| Crystal | Symmetry | System | Method | Remark | Result |
|---|---|---|---|---|---|
| β-Ga₂O₃ | - | Zn–Ga defect pair (Zn_Ga–Gaᵢ), charge +2, on the Ga site with 4 O at 1.84 to 1.87 Å | DFT (r2SCAN) | - | QTAIM charge of a single O atom 3.2 Å away from the defect centre -1.29 e; average partial charge from Bader analysis of 2 oxygen atoms 3.3 Å away from the defect center -1.30 e; QTAIM charge of a single Ga atom 3.6 Å away from the defect centre 1.95 e; Bader charge on a single Ga atom at 3.7 Å from the defect centre, the lower of 2 distinct values there 1.90 e; mean Bader charge on the 2 Ga atoms in the higher-valued of 2 groups at 3.7 Å from the defect centre 1.99 e |
| bare Cu(111) slab | - | N atom (bonded to 3 C and Al) of intact adsorbed AlH3(NEtMe2), coverage 1.14 per nm² | PBEsol ΔSCF on r²SCAN+rVV10 geometries | not checked against measurements; at best metastable, as a reacted form is lower; the hole is probably overscreened in this small cell | core-level N 1s binding-energy shift (relative to N bonded to 3 C and Al in gaseous AlH3(NEtMe2), after adding the adsorbate-free surface's work function) -0.27 eV |
| I-covered Al(100) at a coverage of 0.8 I atoms/nm², starting from the clean surface | - | removal of one surface atom as AlI(g), 1.27 nm² cell | RPBE//r²SCAN+rVV10 | not checked against measurements; an upper bound | E_rem, lowest value among the sites found, any ligands sourced from the surface 1.73 eV |
| rutile TiO₂ | P4₂/mnm | Hg dopant on a Ti site (Hg_Ti), net spin 0 μB at charge 0 and 1 μB at charge -1, in a metastable form at charge 0 | HISS | one charge is never the lowest (negative U); depends on the cell's size; such values missed their lab check | Franck–Condon energy EFC in final charge state 0, from the ground-state geometry of initial charge state -1 1.07 eV; Huang–Rhys factor on the q = 0 potential energy surface, starting from the q = -1 structure 17; effective phonon frequency ħΩ for charge state 0 in the 0/-1 configuration coordinate diagram 55 meV; Franck–Condon energy EFC in final charge state -1, from the ground-state geometry of initial charge state 0 1.21 eV; Huang–Rhys factor on the q = -1 potential energy surface, starting from the q = 0 structure 20; effective phonon frequency ħΩ for charge state -1 in the 0/-1 configuration coordinate diagram 54 meV |
| Al(C₂H₅)F* on Al-terminated NiAl(100) | - | - | rev-vdW-DF2 | this method missed its lab check | formation energy referenced to solid Al and gas-phase CH₄, HF and H₂ -1.58 eV |
| subsurface interstitial N under the Al-terminated γ-TiAl(110) surface | - | indices of the four-atom cell, the most weakly bound atom of an adsorbed layer of 4.4 N atoms/nm² (3 per cell), with the others left on the surface, most stable site 2.15 to 5 Å deep | rev-vdW-DF2 | this method missed its lab check on pure metals | relative energy vs. surface N -1.16 eV |
| α-cristobalite SiO₂(101) at a coverage of 4.9 Cl/nm² | - | recoil ejection of Si from the surface, kick along the outward normal to the Si atom, which has 4 Si-O bonds to the surface and lies 3.37 Å below the highest atom, 1.63 nm² cell at 0 K | r²SCAN molecular dynamics | not checked against measurements | residual outward E_trans of escaped SiCl₂ (est., E_recoil = 28.59 eV) 3.18 eV; residual outward E_trans of escaped SiCl₂ (est., E_recoil = 30.37 eV) 4.99 eV |
| amorphous Ga-Zn mixed oxide with a molar Ga-to-Zn ratio of 1:2 | - | Ga atom (bonded to 4 O at 1.82 to 1.89 Å), defect-free, quenched sample 4 | LAK on r²SCAN geometries | such values missed their lab check; a learned potential made the glass; the sign means little, as η is near 1 | NQCC C_Q for Ga-71 12.8 MHz |
| hydroxylated w-ZnO(0001) with a bridging OH coverage of 5.6 nm⁻² | - | O atom (bonded to H and O, and to Zn of the surface; donating an H bond to O; one of 2 alike) of intact adsorbed H2O2, coverage 0.92 per nm² | PBEsol ΔSCF on r²SCAN+rVV10 geometries | not checked against measurements; the slab has an unscreened polarization field; at best metastable, as a reacted form is lower; a bond of the surface opens; less sure, as electrons probably drifted into a level that the hole pulls down | O 1s CLS vs. gaseous H₂O₂ (O site bonded to H and O) -5.10 eV |
| gas-phase protolysis Ni(dmap)2 + N2H4 → Ni(NH2NH)(dmap) + Hdmap | - | Hdmap: 1-dimethylamino-2-propanol, dmap: 1-dimethylamino-2-propoxide | ωB97X-V | - | length of the newly formed Ni–N bond in the first product 1.85 Å; Mayer bond order of the new Ni-N bond in the first product 1.41; Hirshfeld charge of Ni in the first product 0.12 e |
| bare monoclinic HfO2(-111) | - | one impact of a neutral 25 eV He atom, incident along the normal, on a line that passes 0.80 Å from O 1.2 Å below the top and 1.59 Å from Hf 1.2 Å below the top, slab at 0 K, at the moment of the greatest force on the projectile | DFT (r2SCAN) | not checked against measurements; one trajectory, not a mean | potential energy relative to the slab at rest and the projectile at infinity 16.11 eV |
| boundary diffusion of Ru along the Σ5 (001) TGB in face-centered cubic Ir | - | - | DFT (PBEsol) | the same calculation in r2SCAN missed its lab check | relative energy of substitutional Ru, referenced to the most stable Ru state there 0.00 eV; relative stability of the Ru_Ir–V_Ir pair (energy above the most stable Ru state there) 1.40 eV; ΔE of the Ru interstitial or interstitialcy vs. the most stable Ru configuration there 2.71 eV |
| H at an interstitial site in amorphous In-Ga-Mg oxide (In:Ga:Mg = 1:1:1 at. ratio) | - | 154-atom sample no. 1 | HISS | a learned potential made the glass; not checked against measurements; corrected for the glass's own relaxation | (+1/-1) transition level below the conduction band minimum (most stable site for each charge state, hydride only for charge -1) -0.43 eV; thermodynamic (+1/-1) level measured downwards from the conduction band minimum, with the site optimized separately for each charge state 0.10 eV |
| amorphous mixed oxide of indium, gallium and zinc in the atomic proportions 5:1:3 | - | In atom (bonded to 5 O and 1 H; to 5 O without the defect; 2.31 Å from the defect) at an O vacancy with one H 3.7 Å away (charge +1; as H on metal; the missing O was bonded to 3 In and 1 Zn; the metals nearest to the vacant site are Zn at 1.6 Å, In at 2.1 Å, In at 2.6 Å, Zn at 3.0 Å and In at 3.0 Å) | DFT (r2SCAN) | not checked against measurements; a learned potential made the glass; without the cell's charged background, about 0.2 eV higher per unit of positive charge; with the core hole its sign may differ | initial-state In 1s core-level shift (CLS) from the mean In binding energy in the defect-free film -0.02 eV; In 1s binding energy shift in the initial-state approximation, relative to the same atom without the defect 0.01 eV |
| diamond cubic Si | Fd3̄m | As–As defect pair (As_Si–As_Si), net spin 0 μB at charge +2 and 1 μB at charge +1 | DFT (r2SCAN) | the pair isn't bound at some charges; such barriers missed their lab check, and real ones can be far lower | Eb (Marcus), electron capture, q = +2 0.20 eV; Marcus hole-capture barrier, q = +1 0.01 eV |
| a single Co adatom on Rh(111) with a quarter monolayer of Cl | - | - | r²SCAN+rVV10 | this method missed its lab check on metal adatoms; the slab's magnetism may be an artefact; the added element's arrangement is assumed | ΔE_ads from the free atom (negative = exothermic) -4.054 eV |